Computed values

Task: estimate the r²SCAN+rVV10 result for rhombohedral barium hexafluorostannate (11-20) with an α-Al (111) overlayer.
Answer: shortest distance across 2.15 Å and interface dipole 0.363 eV

Task: estimate the r²SCAN+rVV10 result for pyrochlore gadolinium titanate (110) with a CsCl-type TmTl (110) overlayer.
Answer: shortest distance across 2.10 Å and interface dipole 1.06 eV

Task: estimate the r²SCAN+rVV10 result for silica (001) [P41212] with a fcc copper (100) overlayer.
Answer: shortest distance across 2.00 Å and interface dipole -2.21 eV

Q: What does r²SCAN+rVV10 give for P63/mmc Tm(10-11) on F-43m ScPtSb(110)?
A: The shortest distance across is 2.77 Å and the interface dipole is -0.614 eV.

Q: What does r²SCAN+rVV10 give for Cmcm ZrSi(001) on P63mc AlN(10-10)?
A: The shortest distance across is 2.20 Å and the interface dipole is 0.0999 eV.

Q: What does r²SCAN+rVV10 give for cubic beryllium selenide (110) with a cubic scandium antimonide (100) overlayer, coincidence cell 2?
A: The shortest distance across is 3.48 Å and the interface dipole is 0.184 eV.

Task: estimate the r²SCAN+rVV10 result for rhombohedral indium fluoride (01-12) with an orthorhombic Pd2B (101) overlayer.
Answer: shortest distance across 1.39 Å and interface dipole -1.90 eV

Q: What does r²SCAN+rVV10 give for monoclinic Pd5B2 (100) with a cubic LuMg (110) overlayer?
A: The shortest distance across is 2.54 Å.

Task: estimate the r²SCAN+rVV10 result for orthorhombic AlO2H (100) with a cubic tantalum nitride (100) overlayer.
Answer: shortest distance across 2.13 Å and interface dipole 0.553 eV

Task: estimate the r²SCAN+rVV10 result for orthorhombic AlGaN2 (010) [wurtzite (10-10)] with a hexagonal zinc (0001) overlayer.
Answer: shortest distance across 1.98 Å and interface dipole -0.231 eV

Q: What does r²SCAN+rVV10 give for Fm-3m NiSi2(111) on Fm-3m Li2O(111)?
A: The shortest distance across is 1.71 Å and the interface dipole is 3.52 eV.

Q: What does r²SCAN+rVV10 give for P63/mmc Ru(10-10) on Cm AlGa3N4(010) [wurtzite (11-20)]?
A: The shortest distance across is 1.97 Å and the interface dipole is 0.153 eV.

Q: What does r²SCAN+rVV10 give for cubic cadmium sulfide (111)A with a cubic iridium (111) overlayer?
A: The shortest distance across is 2.24 Å and the interface dipole is -0.0413 eV.

Task: estimate the r²SCAN+rVV10 result for cubic aluminum antimonide (100) with a cubic yttrium antimonide (100) overlayer.
Answer: shortest distance across 2.91 Å and interface dipole -1.03 eV

Task: estimate the r²SCAN+rVV10 result for cubic sodium fluoride (100) with a fcc gold (100) overlayer.
Answer: shortest distance across 2.85 Å and interface dipole 0.736 eV

Q: What does r²SCAN+rVV10 give for cubic cadmium sulfide (110) with an anti-ThCr2Si2-type La2BiO2 (101) overlayer?
A: The shortest distance across is 2.30 Å and the interface dipole is -3.37 eV.

Task: estimate the r²SCAN+rVV10 result for trigonal magnesium bromide (0001) with a rhombohedral antimony (0001) overlayer.
Answer: shortest distance across 3.74 Å and interface dipole 0.181 eV

Q: What does r²SCAN+rVV10 give for rhombohedral boron subphosphide (0001) with an α2-Ti3Al (0001) overlayer?
A: The shortest distance across is 2.31 Å and the interface dipole is -0.582 eV.

Q: What does r²SCAN+rVV10 give for cubic calcium oxide (100) with a cubic MgAg (110) overlayer, coincidence cell 2?
A: The shortest distance across is 2.19 Å and the interface dipole is 2.38 eV.

Q: What does r²SCAN+rVV10 give for cubic copper niobium sulfide (100) with a rock-salt lithium fluoride (100) overlayer?
A: The shortest distance across is 1.92 Å.

Q: What does r²SCAN+rVV10 give for cubic boron arsenide (110) with a trigonal Ti6O (10-10) overlayer?
A: The shortest distance across is 2.21 Å and the interface dipole is -1.58 eV.

Task: estimate the r²SCAN+rVV10 result for Fm-3m Ag(100) on Fm-3m BaO(100).
Answer: shortest distance across 2.80 Å and interface dipole 1.99 eV

Task: estimate the r²SCAN+rVV10 result for cubic calcium selenide (100) with a Pu2C3-type yttrium sesquicarbide (100) overlayer.
Answer: shortest distance across 2.54 Å and interface dipole 0.266 eV

Task: estimate the r²SCAN+rVV10 result for trigonal CaO2H2 (0001) with a cubic V3Sn (111) overlayer.
Answer: shortest distance across 1.79 Å and interface dipole 2.74 eV